{"formula": "Na5LiC6", "sg": "Imm2", "case": "(010) surface, 18.2 Å film", "xc": "LDA", "electron affinity [eV]": 1.76}
{"formula": "cotunnite-type SrH2", "sg": "Pnma", "case": "(001) surface, 14.4 Å film", "xc": "optB88-vdW", "electron affinity [eV]": 1.47}
{"formula": "SnSiO₄(100) surface", "sg": "Pmn2₁", "case": "t_film = 4.5 Å", "xc": "HSE06+D3(BJ)", "remark": "doubtful: the cell's symmetry or starting geometry may have kept it from a lower structure", "electron affinity [eV]": 6.86}
{"formula": "NaHS(001) surface", "sg": "P2₁/m", "case": "t_film = 11.6 Å", "xc": "PBEsol", "electron affinity [eV]": 2.02}
{"formula": "HfTiO4", "sg": "P-421m", "case": "(100) surface, 9.5 Å film", "xc": "LAK", "electron affinity [eV]": 4.59}
{"formula": "CdS", "case": "(11-20) film, about 8 Å thick", "xc": "PBEsol", "electron affinity [eV]": 4.27}
{"formula": "MgGeO₃(001) surface", "sg": "C2/m", "case": "t_film = 12.5 Å", "xc": "LDA", "electron affinity [eV]": 4.25}
{"formula": "In₃P₂As(100) surface", "sg": "I-4m2", "case": "t_film = 6.4 Å", "xc": "HSE06", "electron affinity [eV]": 4.25}
{"formula": "rutile HfO₂(001) surface", "sg": "P4₂/mnm", "case": "t_film = 11.3 Å", "xc": "HSE06@PBE", "electron affinity [eV]": 1.65, "measured": "HfO2 (phase not stated): electron affinity 2.7 eV"}
{"formula": "AlInPSb(11-20) surface", "sg": "P3m1", "case": "t_film = 8.5 Å", "xc": "PBE+D3(BJ)", "electron affinity [eV]": 3.93}
{"formula": "BiSbSe3", "sg": "R3m", "case": "sheet, 2 layers", "xc": "LDA", "electron affinity [eV]": 5.08}
{"formula": "MgZnSe2", "case": "(11-20) film, about 8 Å thick ({110} on the underlying cubic axes)", "xc": "PBE", "electron affinity [eV]": 3.63}
{"formula": "Al₂AsSb(11-20) surface", "sg": "R3m", "case": "t_film = 10.5 Å", "xc": "PBEsol", "electron affinity [eV]": 4.58}
{"formula": "CaSrSTe(11-20) surface", "sg": "R3m", "case": "t_film = 6.6 Å", "xc": "PBE", "electron affinity [eV]": 2.74}
{"formula": "ZnHg₄SeTe₄(11-20) surface", "sg": "R3m", "case": "t_film = 6.7 Å", "xc": "PBEsol", "electron affinity [eV]": 4.19}
{"formula": "wurtzite CdTe(10-10) surface", "sg": "P6₃mc", "case": "t_film = 16.2 Å", "xc": "r²SCAN+D4", "electron affinity [eV]": 3.93, "measured": "CdTe (F-43m): electron affinity 4.28 eV (p-type)"}